Relaxed structures from a DFT study of interstitial Ag at the 1/2⟨110⟩ edge dislocation in Ag (Fm-3m)

They can include metastable forms and reference structures, such as a clean host or a free molecule. Learned potentials proposed many of the starting structures, and made any amorphous part.

The defect in the dipole's cell (Ag745), relaxed in PBEsol with the first 506 atoms held:
745
Lattice="44.7243 0 0 0.0742 28.0606 2.4825 0 0 9.93" pbc="T T T"
Ag 2.851 1.278 0.74
Ag 17.828 1.309 0.727
Ag 5.831 1.37 0.713
Ag 8.823 1.406 0.7
Ag 11.834 1.407 0.698
Ag 14.84 1.382 0.706
Ag 21.371 8.113 0.733
Ag 38.652 0.923 0.821
Ag 41.619 1.02 0.801
Ag 44.594 1.149 0.772
Ag 2.205 8.219 0.763
Ag 18.615 8.267 0.823
Ag 4.942 8.344 0.886
Ag 15.89 8.344 0.969
Ag 7.666 8.354 1.034
Ag 10.408 8.318 1.119
Ag 13.159 8.323 1.093
Ag 7.291 3.689 1.427
Ag 10.323 3.689 1.405
Ag 13.361 3.683 1.412
Ag 16.388 3.652 1.448
Ag 1.283 3.509 1.516
Ag 19.396 3.549 1.497
Ag 4.277 3.631 1.471
Ag 28.517 10.221 1.529
Ag 31.339 10.193 1.513
Ag 34.165 10.188 1.512
Ag 36.99 10.206 1.524
Ag 39.812 10.262 1.542
Ag 37.128 3.201 1.586
Ag 40.073 3.27 1.574
Ag 43.03 3.377 1.551
Ag 25.702 10.288 1.553
Ag 22.903 10.407 1.585
Ag 42.62 10.367 1.566
Ag 0.684 10.513 1.605
Ag 20.121 10.562 1.635
Ag 39.712 17.345 1.584
Ag 3.462 10.659 1.667
Ag 6.243 10.733 1.748
Ag 17.342 10.686 1.708
Ag 42.49 17.479 1.653
Ag 0.55 17.631 1.697
Ag 3.353 17.748 1.724
Ag 6.171 17.817 1.743
Ag 14.646 17.824 1.748
Ag 9.02 10.729 1.817
Ag 11.79 10.718 1.832
Ag 14.562 10.723 1.789
Ag 8.997 17.844 1.758
Ag 11.822 17.844 1.761
Ag 8.808 5.973 2.09
Ag 11.844 5.965 2.076
Ag 14.892 5.957 2.115
Ag 17.975 5.896 2.209
Ag 5.738 5.956 2.161
Ag 41.464 5.625 2.344
Ag 23.972 5.651 2.331
Ag 44.409 5.737 2.311
Ag 21.005 5.773 2.288
Ag 2.676 5.865 2.253
Ag 29.819 5.511 2.363
Ag 32.726 5.492 2.366
Ag 35.631 5.503 2.367
Ag 38.542 5.545 2.361
Ag 26.904 5.562 2.354
Ag 35.565 12.558 2.35
Ag 38.371 12.588 2.378
Ag 41.173 12.672 2.41
Ag 43.964 12.809 2.443
Ag 7.437 27.154 2.445
Ag 10.408 27.176 2.444
Ag 13.383 27.163 2.445
Ag 2.026 12.96 2.481
Ag 18.78 12.996 2.5
Ag 4.818 13.067 2.527
Ag 40.976 19.775 2.482
Ag 40.269 26.726 2.541
Ag 43.249 26.849 2.509
Ag 1.503 26.981 2.479
Ag 4.472 27.089 2.455
Ag 16.354 27.112 2.452
Ag 7.614 13.105 2.576
Ag 10.404 13.104 2.605
Ag 13.193 13.098 2.594
Ag 15.985 13.076 2.55
Ag 43.745 19.926 2.555
Ag 1.839 20.052 2.575
Ag 4.688 20.14 2.578
Ag 7.549 20.188 2.581
Ag 10.413 20.203 2.584
Ag 13.275 20.193 2.583
Ag 16.134 20.155 2.579
Ag 1.36 1.215 3.238
Ag 4.34 1.331 3.207
Ag 7.325 1.394 3.187
Ag 10.328 1.41 3.181
Ag 13.339 1.399 3.183
Ag 16.335 1.353 3.197
Ag 31.307 7.837 3.17
Ag 34.17 7.833 3.171
Ag 25.595 7.933 3.179
Ag 28.447 7.867 3.174
Ag 37.033 7.854 3.174
Ag 39.893 7.911 3.177
Ag 22.768 8.042 3.195
Ag 42.737 8.008 3.181
Ag 0.821 8.142 3.21
Ag 36.953 14.933 3.188
Ag 39.749 14.986 3.238
Ag 37.169 0.891 3.308
Ag 40.134 0.966 3.295
Ag 43.105 1.082 3.269
Ag 19.987 8.192 3.252
Ag 3.578 8.291 3.299
Ag 42.539 15.107 3.282
Ag 0.601 15.26 3.319
Ag 17.251 8.322 3.375
Ag 6.304 8.363 3.445
Ag 3.395 15.386 3.351
Ag 17.415 15.407 3.36
Ag 6.198 15.457 3.383
Ag 9.004 15.478 3.409
Ag 11.808 15.476 3.415
Ag 14.612 15.46 3.395
Ag 0.195 22.325 3.434
Ag 3.134 22.431 3.405
Ag 6.052 22.502 3.391
Ag 8.961 22.537 3.387
Ag 11.866 22.54 3.388
Ag 14.774 22.515 3.392
Ag 14.527 8.338 3.522
Ag 41.941 22.197 3.485
Ag 9.034 8.334 3.572
Ag 11.785 8.315 3.603
Ag 5.781 3.67 3.93
Ag 8.806 3.692 3.894
Ag 11.843 3.686 3.887
Ag 14.876 3.675 3.91
Ag 41.549 3.32 4.047
Ag 44.516 3.442 4.017
Ag 20.892 3.481 4.002
Ag 2.778 3.575 3.977
Ag 17.894 3.609 3.955
Ag 27.108 10.249 4.022
Ag 29.928 10.204 4.002
Ag 32.752 10.188 3.993
Ag 35.578 10.193 3.999
Ag 38.402 10.228 4.015
Ag 24.3 10.341 4.05
Ag 41.218 10.309 4.035
Ag 38.321 17.31 4.025
Ag 35.658 3.181 4.069
Ag 38.599 3.23 4.064
Ag 44.016 10.436 4.065
Ag 21.511 10.482 4.09
Ag 2.073 10.59 4.115
Ag 41.101 17.405 4.104
Ag 18.733 10.634 4.151
Ag 4.852 10.708 4.189
Ag 15.952 10.715 4.233
Ag 43.88 17.557 4.16
Ag 1.949 17.695 4.195
Ag 4.76 17.789 4.216
Ag 7.584 17.835 4.234
Ag 10.41 17.846 4.244
Ag 13.234 17.837 4.239
Ag 16.056 17.802 4.22
Ag 43.327 24.556 4.23
Ag 1.575 24.684 4.197
Ag 4.529 24.784 4.176
Ag 7.472 24.844 4.168
Ag 16.298 24.805 4.175
Ag 10.412 24.866 4.168
Ag 13.353 24.854 4.169
Ag 7.633 10.738 4.27
Ag 10.406 10.721 4.314
Ag 13.175 10.72 4.3
Ag 40.337 24.427 4.273
Ag 16.433 5.937 4.64
Ag 7.278 5.972 4.6
Ag 10.327 5.968 4.559
Ag 13.363 5.963 4.571
Ag 19.499 5.839 4.736
Ag 4.199 5.92 4.693
Ag 28.363 5.532 4.842
Ag 31.273 5.498 4.847
Ag 34.178 5.494 4.849
Ag 37.086 5.52 4.848
Ag 25.441 5.602 4.827
Ag 40.001 5.581 4.837
Ag 22.495 5.708 4.795
Ag 42.932 5.678 4.812
Ag 1.173 5.801 4.769
Ag 34.163 12.555 4.823
Ag 36.968 12.568 4.845
Ag 39.773 12.623 4.877
Ag 42.57 12.736 4.909
Ag 0.633 12.886 4.944
Ag 39.609 19.711 4.902
Ag 2.988 27.04 4.948
Ag 5.954 27.127 4.931
Ag 14.869 27.143 4.93
Ag 8.922 27.17 4.926
Ag 11.896 27.174 4.927
Ag 20.174 12.93 4.96
Ag 3.421 13.022 4.986
Ag 17.383 13.045 5.007
Ag 6.216 13.094 5.035
Ag 42.354 19.851 5.01
Ag 38.779 26.68 5.037
Ag 41.759 26.784 5.008
Ag 44.739 26.916 4.976
Ag 9.01 13.107 5.078
Ag 11.798 13.101 5.087
Ag 14.588 13.092 5.058
Ag 0.425 19.994 5.052
Ag 3.261 20.101 5.06
Ag 6.118 20.168 5.062
Ag 8.981 20.199 5.065
Ag 11.844 20.201 5.067
Ag 14.705 20.178 5.064
Ag 44.594 1.149 5.736
Ag 2.851 1.278 5.705
Ag 17.828 1.309 5.692
Ag 5.831 1.37 5.678
Ag 8.823 1.406 5.665
Ag 11.834 1.407 5.663
Ag 14.84 1.382 5.671
Ag 29.877 7.848 5.654
Ag 32.739 7.832 5.652
Ag 35.602 7.84 5.655
Ag 27.019 7.895 5.659
Ag 38.464 7.878 5.658
Ag 24.177 7.982 5.667
Ag 41.318 7.954 5.66
Ag 21.371 8.113 5.698
Ag 44.147 8.07 5.673
Ag 2.206 8.219 5.728
Ag 38.352 14.95 5.695
Ag 41.145 15.039 5.744
Ag 38.651 0.923 5.786
Ag 41.619 1.02 5.766
Ag 18.615 8.267 5.788
Ag 43.932 15.184 5.784
Ag 1.997 15.329 5.818
Ag 4.796 15.429 5.849
Ag 4.942 8.344 5.851
Ag 15.89 8.344 5.934
Ag 16.013 15.44 5.86
Ag 7.601 15.472 5.88
Ag 10.407 15.479 5.898
Ag 13.21 15.471 5.89
Ag 43.437 22.262 5.939
Ag 1.668 22.382 5.9
Ag 4.594 22.471 5.879
Ag 7.507 22.523 5.871
Ag 10.414 22.542 5.87
Ag 13.32 22.531 5.872
Ag 7.666 8.354 5.999
Ag 40.428 22.137 6.005
Ag 10.408 8.318 6.084
Ag 13.159 8.323 6.058
Ag 4.277 3.631 6.436
Ag 7.291 3.689 6.392
Ag 10.324 3.689 6.37
Ag 13.361 3.683 6.378
Ag 16.388 3.652 6.413
Ag 40.073 3.27 6.54
Ag 43.03 3.377 6.516
Ag 1.283 3.509 6.481
Ag 19.396 3.549 6.462
Ag 28.517 10.221 6.494
Ag 31.34 10.193 6.478
Ag 34.165 10.188 6.477
Ag 36.99 10.206 6.489
Ag 25.702 10.289 6.518
Ag 39.812 10.262 6.507
Ag 42.62 10.367 6.531
Ag 39.712 17.345 6.549
Ag 37.128 3.201 6.55
Ag 22.903 10.407 6.55
Ag 0.684 10.512 6.57
Ag 20.121 10.562 6.6
Ag 3.462 10.659 6.632
Ag 42.49 17.479 6.618
Ag 8.942 24.859 6.65
Ag 6.243 10.733 6.713
Ag 17.343 10.687 6.673
Ag 0.55 17.631 6.662
Ag 3.353 17.748 6.689
Ag 6.171 17.817 6.708
Ag 8.997 17.844 6.723
Ag 11.822 17.844 6.725
Ag 14.646 17.824 6.713
Ag 41.834 24.489 6.733
Ag 0.092 24.622 6.695
Ag 3.054 24.738 6.667
Ag 6.001 24.819 6.653
Ag 14.825 24.834 6.654
Ag 11.883 24.864 6.651
Ag 9.02 10.73 6.781
Ag 11.79 10.718 6.797
Ag 14.563 10.723 6.754
Ag 11.843 5.965 7.041
Ag 5.738 5.956 7.126
Ag 8.807 5.973 7.055
Ag 14.893 5.957 7.08
Ag 2.676 5.865 7.218
Ag 17.974 5.896 7.174
Ag 29.819 5.511 7.328
Ag 32.726 5.492 7.331
Ag 35.631 5.503 7.332
Ag 38.542 5.546 7.326
Ag 26.904 5.562 7.319
Ag 41.464 5.625 7.309
Ag 23.972 5.651 7.296
Ag 44.409 5.737 7.276
Ag 21.005 5.773 7.252
Ag 35.565 12.558 7.314
Ag 38.371 12.589 7.343
Ag 41.173 12.673 7.375
Ag 43.964 12.809 7.408
Ag 2.026 12.96 7.446
Ag 40.976 19.775 7.447
Ag 1.503 26.981 7.444
Ag 4.472 27.089 7.42
Ag 16.354 27.112 7.416
Ag 7.437 27.154 7.41
Ag 10.408 27.176 7.409
Ag 13.383 27.163 7.411
Ag 18.78 12.996 7.465
Ag 4.818 13.067 7.492
Ag 7.614 13.105 7.541
Ag 15.985 13.076 7.515
Ag 43.745 19.926 7.52
Ag 1.839 20.052 7.54
Ag 4.688 20.14 7.543
Ag 7.549 20.188 7.546
Ag 10.413 20.203 7.549
Ag 13.275 20.193 7.548
Ag 16.134 20.155 7.544
Ag 40.269 26.726 7.506
Ag 43.249 26.849 7.474
Ag 10.404 13.104 7.57
Ag 13.192 13.098 7.559
Ag 10.327 1.41 8.146
Ag 13.339 1.398 8.148
Ag 31.307 7.837 8.135
Ag 34.17 7.833 8.136
Ag 25.595 7.933 8.144
Ag 28.447 7.867 8.139
Ag 37.033 7.854 8.139
Ag 39.893 7.911 8.141
Ag 42.737 8.008 8.146
Ag 43.105 1.082 8.234
Ag 1.36 1.215 8.203
Ag 4.34 1.331 8.172
Ag 7.325 1.394 8.152
Ag 16.335 1.353 8.162
Ag 22.768 8.043 8.16
Ag 0.821 8.142 8.175
Ag 19.987 8.192 8.217
Ag 36.954 14.932 8.153
Ag 39.749 14.986 8.203
Ag 42.539 15.107 8.247
Ag 37.169 0.891 8.273
Ag 40.134 0.966 8.26
Ag 3.578 8.291 8.264
Ag 17.251 8.322 8.34
Ag 0.601 15.26 8.284
Ag 3.395 15.386 8.316
Ag 17.414 15.407 8.325
Ag 6.198 15.457 8.348
Ag 6.304 8.363 8.41
Ag 9.004 15.478 8.374
Ag 11.808 15.476 8.38
Ag 14.612 15.46 8.36
Ag 41.941 22.198 8.45
Ag 0.196 22.325 8.399
Ag 3.134 22.43 8.37
Ag 6.052 22.502 8.356
Ag 8.961 22.537 8.352
Ag 11.866 22.54 8.353
Ag 14.774 22.515 8.357
Ag 9.034 8.333 8.537
Ag 14.527 8.338 8.487
Ag 11.785 8.315 8.568
Ag 2.778 3.575 8.942
Ag 17.894 3.609 8.92
Ag 5.782 3.67 8.895
Ag 8.805 3.692 8.86
Ag 11.843 3.686 8.852
Ag 14.877 3.675 8.874
Ag 35.658 3.181 9.034
Ag 38.599 3.23 9.029
Ag 41.55 3.319 9.012
Ag 44.516 3.442 8.982
Ag 20.893 3.481 8.967
Ag 27.108 10.249 8.987
Ag 29.928 10.204 8.967
Ag 32.752 10.188 8.958
Ag 35.578 10.193 8.964
Ag 38.402 10.228 8.98
Ag 24.3 10.341 9.015
Ag 41.218 10.309 9
Ag 44.016 10.436 9.03
Ag 38.321 17.309 8.989
Ag 21.51 10.483 9.055
Ag 2.073 10.59 9.08
Ag 18.732 10.634 9.116
Ag 41.101 17.405 9.068
Ag 43.88 17.557 9.124
Ag 4.529 24.783 9.141
Ag 7.472 24.844 9.133
Ag 16.298 24.805 9.14
Ag 10.413 24.866 9.133
Ag 13.353 24.854 9.134
Ag 4.852 10.708 9.154
Ag 7.633 10.737 9.235
Ag 15.952 10.715 9.198
Ag 1.949 17.695 9.159
Ag 4.761 17.789 9.18
Ag 7.584 17.835 9.198
Ag 10.41 17.847 9.208
Ag 13.234 17.837 9.203
Ag 16.056 17.802 9.184
Ag 40.337 24.427 9.238
Ag 43.327 24.556 9.195
Ag 1.575 24.684 9.162
Ag 10.405 10.721 9.279
Ag 13.175 10.721 9.265
Ag 10.328 5.968 9.524
Ag 13.363 5.963 9.535
Ag 16.434 5.937 9.606
Ag 7.278 5.973 9.566
Ag 1.173 5.801 9.734
Ag 19.5 5.839 9.701
Ag 4.199 5.92 9.658
Ag 28.363 5.532 9.807
Ag 31.273 5.498 9.812
Ag 34.178 5.494 9.814
Ag 37.086 5.52 9.813
Ag 25.441 5.602 9.792
Ag 40.001 5.581 9.802
Ag 22.495 5.708 9.76
Ag 42.932 5.678 9.777
Ag 34.163 12.555 9.788
Ag 36.968 12.568 9.81
Ag 39.773 12.623 9.842
Ag 42.57 12.736 9.874
Ag 0.633 12.886 9.909
Ag 20.174 12.93 9.925
Ag 39.609 19.711 9.866
Ag 44.739 26.916 9.94
Ag 2.988 27.04 9.912
Ag 5.954 27.127 9.895
Ag 14.869 27.143 9.894
Ag 8.921 27.17 9.89
Ag 11.896 27.174 9.892
Ag 3.421 13.022 9.951
Ag 17.383 13.045 9.972
Ag 6.216 13.094 10
Ag 9.01 13.106 10.043
Ag 14.588 13.092 10.023
Ag 42.354 19.851 9.974
Ag 0.425 19.994 10.016
Ag 3.261 20.101 10.024
Ag 6.118 20.168 10.026
Ag 8.981 20.199 10.029
Ag 11.844 20.201 10.031
Ag 14.705 20.178 10.028
Ag 38.779 26.68 10.001
Ag 41.759 26.784 9.972
Ag 11.798 13.101 10.052
Ag 29.877 7.848 10.619
Ag 32.739 7.832 10.617
Ag 35.602 7.84 10.62
Ag 27.019 7.895 10.624
Ag 38.464 7.878 10.623
Ag 24.177 7.982 10.632
Ag 41.318 7.954 10.625
Ag 44.147 8.07 10.638
Ag 38.352 14.95 10.66
Ag 41.145 15.039 10.708
Ag 43.932 15.184 10.748
Ag 1.997 15.329 10.782
Ag 4.796 15.429 10.813
Ag 16.014 15.439 10.824
Ag 7.601 15.472 10.844
Ag 4.595 22.471 10.843
Ag 7.507 22.523 10.835
Ag 10.414 22.542 10.834
Ag 13.32 22.531 10.836
Ag 10.406 15.479 10.862
Ag 13.21 15.471 10.854
Ag 43.437 22.262 10.903
Ag 1.668 22.382 10.864
Ag 40.428 22.137 10.969
Ag 3.054 24.739 11.631
Ag 6.002 24.819 11.617
Ag 14.825 24.834 11.618
Ag 8.943 24.859 11.614
Ag 11.883 24.864 11.615
Ag 41.834 24.489 11.697
Ag 0.092 24.622 11.659
Ag 20.819 1.195 0.741
Ag 26.781 0.934 0.771
Ag 29.743 0.883 0.782
Ag 32.711 0.865 0.8
Ag 35.696 0.886 0.828
Ag 23.81 1.053 0.751
Ag 25.36 3.293 1.548
Ag 22.392 3.415 1.528
Ag 28.304 3.212 1.565
Ag 31.244 3.18 1.57
Ag 34.184 3.175 1.578
Ag 28.62 17.319 1.555
Ag 25.833 17.371 1.604
Ag 23.041 17.498 1.636
Ag 20.255 17.649 1.674
Ag 17.456 17.758 1.715
Ag 32.76 12.548 2.345
Ag 30.03 19.719 2.32
Ag 32.813 19.662 2.308
Ag 35.543 19.659 2.299
Ag 27.156 12.61 2.392
Ag 29.957 12.564 2.363
Ag 24.358 12.705 2.423
Ag 27.298 19.666 2.423
Ag 38.257 19.669 2.374
Ag 24.501 19.771 2.424
Ag 21.568 12.848 2.458
Ag 21.735 19.942 2.488
Ag 18.942 20.066 2.53
Ag 31.301 26.632 2.513
Ag 25.309 26.743 2.456
Ag 28.304 26.661 2.457
Ag 22.305 26.9 2.454
Ag 19.32 27.03 2.455
Ag 34.335 26.654 2.572
Ag 37.307 26.66 2.57
Ag 25.994 22.068 2.888
Ag 25.296 0.99 3.241
Ag 22.317 1.124 3.228
Ag 19.322 1.26 3.217
Ag 28.585 14.946 3.215
Ag 31.374 14.921 3.185
Ag 34.161 14.914 3.173
Ag 28.257 0.896 3.264
Ag 31.236 0.881 3.277
Ag 34.205 0.872 3.296
Ag 25.79 15.008 3.254
Ag 22.999 15.135 3.286
Ag 20.211 15.29 3.319
Ag 23.304 22.222 3.3
Ag 20.489 22.362 3.345
Ag 17.643 22.456 3.375
Ag 38.922 22.091 3.576
Ag 35.892 22.049 3.705
Ag 32.938 22.044 3.903
Ag 29.895 22.061 3.906
Ag 26.833 3.246 4.04
Ag 23.879 3.35 4.021
Ag 30.009 17.307 4.013
Ag 32.777 17.289 3.991
Ag 35.547 17.278 3.989
Ag 29.773 3.189 4.051
Ag 32.718 3.178 4.058
Ag 27.227 17.315 4.071
Ag 24.434 17.421 4.103
Ag 21.654 17.584 4.139
Ag 28.308 24.421 4.137
Ag 18.861 17.712 4.178
Ag 25.221 24.437 4.163
Ag 22.177 24.622 4.163
Ag 19.224 24.735 4.171
Ag 31.365 24.361 4.3
Ag 37.364 24.355 4.331
Ag 34.384 24.36 4.358
Ag 31.359 12.553 4.835
Ag 31.422 19.708 4.781
Ag 34.179 19.662 4.773
Ag 36.899 19.654 4.813
Ag 25.755 12.648 4.891
Ag 28.556 12.581 4.859
Ag 22.962 12.773 4.924
Ag 25.89 19.704 4.881
Ag 28.69 19.655 4.877
Ag 26.802 26.683 4.95
Ag 23.811 26.82 4.926
Ag 20.81 26.972 4.939
Ag 17.835 27.079 4.937
Ag 23.135 19.875 4.955
Ag 20.344 20.013 4.993
Ag 17.535 20.115 5.038
Ag 27.347 22.059 5.045
Ag 32.82 26.641 5.025
Ag 29.814 26.664 4.978
Ag 35.818 26.647 5.056
Ag 26.778 0.931 5.733
Ag 29.735 0.869 5.748
Ag 23.81 1.054 5.718
Ag 20.819 1.196 5.707
Ag 29.98 14.928 5.679
Ag 32.767 14.916 5.658
Ag 35.558 14.916 5.66
Ag 27.187 14.963 5.721
Ag 32.731 0.884 5.776
Ag 35.694 0.883 5.79
Ag 24.394 15.068 5.755
Ag 21.608 15.222 5.785
Ag 18.814 15.353 5.821
Ag 24.74 22.147 5.766
Ag 21.914 22.303 5.799
Ag 19.07 22.414 5.847
Ag 16.202 22.488 5.868
Ag 37.405 22.063 6.121
Ag 34.411 22.044 6.266
Ag 31.417 22.06 6.361
Ag 28.304 3.211 6.527
Ag 31.24 3.175 6.535
Ag 34.19 3.183 6.547
Ag 25.361 3.292 6.515
Ag 22.392 3.415 6.493
Ag 28.622 17.292 6.527
Ag 31.396 17.297 6.478
Ag 34.164 17.282 6.467
Ag 36.936 17.284 6.486
Ag 25.831 17.366 6.569
Ag 23.054 17.519 6.608
Ag 20.261 17.653 6.64
Ag 26.754 24.341 6.64
Ag 23.666 24.561 6.63
Ag 17.457 17.759 6.68
Ag 29.882 24.439 6.727
Ag 20.695 24.682 6.651
Ag 17.756 24.777 6.655
Ag 32.883 24.364 6.819
Ag 35.875 24.352 6.833
Ag 38.856 24.385 6.786
Ag 32.811 19.69 7.249
Ag 28.723 22.058 7.165
Ag 32.76 12.547 7.31
Ag 29.956 12.564 7.328
Ag 27.293 19.669 7.334
Ag 30.079 19.659 7.332
Ag 35.544 19.655 7.266
Ag 38.257 19.669 7.338
Ag 27.154 12.609 7.359
Ag 24.358 12.708 7.391
Ag 21.57 12.853 7.423
Ag 24.548 19.817 7.425
Ag 25.309 26.748 7.406
Ag 22.304 26.904 7.42
Ag 19.321 27.03 7.421
Ag 21.751 19.949 7.451
Ag 18.948 20.067 7.496
Ag 28.284 26.626 7.451
Ag 34.328 26.646 7.53
Ag 31.341 26.673 7.497
Ag 37.305 26.659 7.533
Ag 31.372 14.919 8.148
Ag 34.161 14.914 8.138
Ag 28.259 0.895 8.218
Ag 31.214 0.857 8.234
Ag 25.302 0.983 8.208
Ag 22.314 1.128 8.195
Ag 19.322 1.26 8.181
Ag 28.582 14.944 8.185
Ag 25.792 15.019 8.223
Ag 23.336 22.241 8.213
Ag 34.213 0.883 8.269
Ag 23.003 15.149 8.252
Ag 20.212 15.291 8.283
Ag 26.243 22.084 8.271
Ag 20.503 22.361 8.311
Ag 17.645 22.456 8.339
Ag 38.922 22.091 8.54
Ag 35.903 22.047 8.674
Ag 32.947 22.053 8.778
Ag 32.779 17.285 8.949
Ag 26.835 3.245 9.005
Ag 29.773 3.189 9.013
Ag 32.709 3.169 9.019
Ag 23.881 3.349 8.985
Ag 27.227 17.346 9.033
Ag 30.006 17.294 8.987
Ag 35.548 17.278 8.955
Ag 24.447 17.45 9.073
Ag 21.656 17.584 9.103
Ag 18.86 17.711 9.141
Ag 25.168 24.501 9.098
Ag 22.179 24.618 9.132
Ag 19.226 24.734 9.136
Ag 28.249 24.189 9.161
Ag 30.179 22.034 9.261
Ag 31.422 24.42 9.271
Ag 34.388 24.36 9.323
Ag 37.364 24.356 9.295
Ag 34.183 19.672 9.732
Ag 28.556 12.582 9.826
Ag 31.358 12.554 9.8
Ag 31.455 19.649 9.785
Ag 28.664 19.714 9.791
Ag 36.901 19.653 9.779
Ag 25.756 12.653 9.857
Ag 22.963 12.776 9.887
Ag 25.939 19.769 9.895
Ag 23.137 19.873 9.904
Ag 29.771 26.599 9.925
Ag 26.813 26.671 9.894
Ag 23.798 26.831 9.905
Ag 20.809 26.971 9.904
Ag 17.834 27.078 9.901
Ag 20.346 20.011 9.956
Ag 17.535 20.113 10.001
Ag 35.821 26.648 10.02
Ag 32.844 26.667 10.007
Ag 29.979 14.93 10.647
Ag 32.767 14.914 10.623
Ag 35.557 14.916 10.625
Ag 24.692 22.171 10.562
Ag 27.189 14.977 10.684
Ag 24.395 15.073 10.717
Ag 21.605 15.214 10.749
Ag 18.812 15.352 10.784
Ag 21.908 22.298 10.77
Ag 19.068 22.413 10.808
Ag 16.202 22.488 10.832
Ag 37.403 22.063 11.092
Ag 34.402 22.049 11.215
Ag 28.325 22.064 11.322
Ag 34.162 17.281 11.43
Ag 31.391 17.292 11.453
Ag 36.935 17.284 11.451
Ag 31.523 22.039 11.516
Ag 26.719 24.405 11.563
Ag 23.682 24.539 11.619
Ag 20.698 24.68 11.616
Ag 17.756 24.776 11.619
Ag 29.855 24.33 11.68
Ag 32.901 24.385 11.798
Ag 35.877 24.353 11.8
Ag 38.856 24.385 11.75
